Calculated properties

## ordered Ga0.5Al0.5F3 (R-3, no. 148), substitutional vanadium impurity at the Ga site
DFT-HSE06 results
charge-state transition level (2+/+) referenced to the VBM: 1.23 eV
charge-state transition level (2+/+) under the CBM: 7.70 eV
charge-state transition level (+/0) referenced to the VBM: 3.42 eV
charge-state transition level (+/0) under the CBM: 5.50 eV
charge-state transition level (0/-) referenced to the VBM: 7.22 eV
charge-state transition level (0/-) under the CBM: 1.71 eV

## monoclinic HfO2 (P21/c), C on O's site next to In on Hf's site
PBE0 results
charge-state transition level (0/3-) referenced to the VBM: 3.66 eV